Simulation summary

We ran PBE+D3(BJ) on Sb2S3 (space group No. 166) (+1.2% biaxial strain in the (0001) plane) and found that its lowest zone-center optical phonon frequency (negative if imaginary) is 54.98 cm^-1. We ran Stillinger-Weber (force field) on HgTe (space group No. 186) and found that its lowest zone-center optical phonon frequency (negative if imaginary) is 26.09 cm^-1. We ran GGA-PBEsol on InGa3As4 (space group No. 38) (+3% biaxial strain in the (001) plane) and found that its lowest zone-center optical phonon frequency (negative if imaginary) is 48.01 cm^-1. We ran GGA-PBE on GaSc3N4 (space group No. 25) (at 2 GPa) and found that its lowest zone-center optical phonon frequency (negative if imaginary) is -55.89 cm^-1, its orientationally averaged electronic relative permittivity εr,∞ is 7.546 and its direction-averaged n(0) is 2.747. We ran PET-OMat-S (machine-learned potential) on Al2SbAs (space group No. 156) and found that its lowest zone-center optical phonon frequency (negative if imaginary) is 58.70 cm^-1. When Pb2HfTiO6 (space group No. 99) is calculated with GGA-PBEsol, the lowest zone-center optical phonon frequency (negative if imaginary) is -65.34 cm^-1, the orientationally averaged electronic relative permittivity εr,∞ is 6.777 and the direction-averaged n(0) is 2.603. We ran PET-OMat-S (machine-learned potential) on PbHgSeTe (space group No. 25) and found that its lowest zone-center optical phonon frequency (negative if imaginary) is 20.64 cm^-1. We ran PET-MAD-S 1.6 (machine-learned potential) on VW3Ge2Si6 (space group No. 8) and found that its lowest zone-center optical phonon frequency (negative if imaginary) is 106.4 cm^-1. We ran GGA-PBEsol on Tl3SbTe3 (space group No. 160) and found that its lowest zone-center optical phonon frequency (negative if imaginary) is 18.93 cm^-1. When SnSiGe2O8 (space group No. 10) (+2.25% shear strain between [001] and [010]) is calculated with rigid-ion Morse (force field), the lowest zone-center optical phonon frequency (negative if imaginary) is -116.4 cm^-1. We ran PET-OMAD-S (machine-learned potential) on V2Nb3CN4 (space group No. 71) and found that its lowest zone-center optical phonon frequency (negative if imaginary) is 96.78 cm^-1. We ran EAM (force field) on CoCu3 (space group Cmmm) and found that its lowest zone-center optical phonon frequency (negative if imaginary) is -74.77 cm^-1. When a 2D form of MoS2 (+0.8% uniaxial strain in its plane, at right angles to a shortest lattice vector) is calculated with non-SCC DFTB+LJ (tight binding), the lowest zone-center optical phonon frequency (negative if imaginary) is 479.2 cm^-1. When CuCoAl2 (space group No. 123) is calculated with PET-OMat-S (machine-learned potential), the lowest zone-center optical phonon frequency (negative if imaginary) is 101.2 cm^-1. We ran GFN1-xTB (tight binding) on CSi3 (space group No. 115) and found that its lowest zone-center optical phonon frequency (negative if imaginary) is 180.8 cm^-1. When LaYTi2O6 (space group No. 123) is calculated with SevenNet-0 (machine-learned potential), the lowest zone-center optical phonon frequency (negative if imaginary) is -237.5 cm^-1. We ran GGA-PBEsol on WZ GaAs and found that its lowest zone-center optical phonon frequency (negative if imaginary) is 54.23 cm^-1. We ran GGA-PBEsol on TlCu7O4 (space group No. 12) and found that its lowest zone-center optical phonon frequency (negative if imaginary) is 31.86 cm^-1. We ran GGA-PBEsol on Pd2Si (space group No. 225) and found that its lowest zone-center optical phonon frequency (negative if imaginary) is 193.9 cm^-1. When AlB3N2P2 (space group No. 187) is calculated with GFN1-xTB (tight binding) (remark: doubtful: it relaxed to a cell whose proportions differ from the given one's by over 8%), the lowest zone-center optical phonon frequency (negative if imaginary) is -270.0 cm^-1. We ran MACE-MPA-0 (machine-learned potential) on Pd5NiGe3 (space group No. 38) and found that its lowest zone-center optical phonon frequency (negative if imaginary) is 57.70 cm^-1. When AgCuIn (space group No. 156) is calculated with MACE-MPA-0 (machine-learned potential), the lowest zone-center optical phonon frequency (negative if imaginary) is 61.28 cm^-1. We ran GGA-PBE on PbGeO3 (space group R32) and found that its lowest zone-center optical phonon frequency (negative if imaginary) is -48.44 cm^-1. When SnGeC14 (space group P-42m) is calculated with GGA-PBE, the lowest zone-center optical phonon frequency (negative if imaginary) is 197.4 cm^-1. We ran GGA-PBE on Al4P3As (space group R3m) (+2.25% shear strain between [1-100] and [0001]) and found that its lowest zone-center optical phonon frequency (negative if imaginary) is 68.92 cm^-1. We ran PET-MAD-S 1.6 (machine-learned potential) on VN (space group P63mc) and found that its lowest zone-center optical phonon frequency (negative if imaginary) is 146.6 cm^-1. We ran GGA-PBE on CdO (space group No. 136) and found that its lowest zone-center optical phonon frequency (negative if imaginary) is 32.91 cm^-1. When InN is calculated with PBE+D3, the lowest zone-center optical phonon frequency (negative if imaginary) is 74.20 cm^-1. When BaSrTi2O6 (space group No. 38) (on the lattice of BaCaTi2O6) is calculated with GGA-PBE, the lowest zone-center optical phonon frequency (negative if imaginary) is 99.22 cm^-1, the orientationally averaged electronic relative permittivity εr,∞ is 5.807 and the direction-averaged n(0) is 2.410. Experimentally, Ba0.5Sr0.5TiO3 (alloy, Pm-3m) has an electronic permittivity of 5.37 (298 K, square of refractive index, film deposited at 0% OMR, refractive index squared) and a refractive index of 2.37 (film, at 600 nm, 298 K). We ran PET-OMat-S+D3(BJ) (machine-learned potential) on TiSiC2 (space group No. 186) and found that its lowest zone-center optical phonon frequency (negative if imaginary) is 96.59 cm^-1. When D022 VAl3 (space group No. 139) is calculated with PET-MAD-S 1.6 (machine-learned potential), the lowest zone-center optical phonon frequency (negative if imaginary) is 252.4 cm^-1. When TiCo6Ge4Si2 (space group No. 187) is calculated with PET-OMat-S (machine-learned potential), the lowest zone-center optical phonon frequency (negative if imaginary) is -79.78 cm^-1.